Computed values

When Cu3NbSe3Te (space group #160) is calculated with r²SCAN, the average electron effective mass is 1.03 mₑ.
When BaNbBiO6 (space group #149) is calculated with r²SCAN, the average electron effective mass is 0.54 mₑ.
We ran r²SCAN on LiCuInAlTe4 (space group #82) (remark: doubtful) and found that its average electron effective mass is 0.45 mₑ.
We ran r²SCAN on Pb2HfZrO6 (space group #1) and found that its average electron effective mass is 0.35 mₑ.
We ran PBEsol+D3(BJ) on KRbGa2F6 (space group #1) and found that its average electron effective mass is 0.97 mₑ.
When BaSrCa2O2Te2 (space group #156) is calculated with TASK, the average electron effective mass is 0.51 mₑ.
When In3Al2Ga2SbAs6 (space group #8) is calculated with HSE06, the average electron effective mass is 0.06 mₑ.
When PbZn4S3Se2 (space group #12) is calculated with HSE06, the average electron effective mass is 0.20 mₑ.
When CsCuC2 (space group #123) is calculated with r²SCAN, the average electron effective mass is 0.44 mₑ.
When Cs2AsF5 (space group I4mm) is calculated with GGA-PBEsol, the average electron effective mass is 1.83 mₑ.
When MgCd4Se2Te3 (space group #160) is calculated with r²SCAN, the average electron effective mass is 0.12 mₑ.
We ran mTASK on Al5P2Sb3 (space group #44) (remark: doubtful) and found that its average electron effective mass is 0.41 mₑ.
We ran HSE06 on In2Ga3N5 (space group #119) and found that its average electron effective mass is 0.14 mₑ.
We ran GGA-PBEsol on MgZn4S2Se3 (space group #160) and found that its average electron effective mass is 0.13 mₑ.
We ran r²SCAN+rVV10 on Cd2GeTe4 (space group I-4) and found that its average electron effective mass is 0.12 mₑ.
We ran GGA-PBEsol on NaGaSnS4 (space group #82) and found that its average electron effective mass is 0.36 mₑ.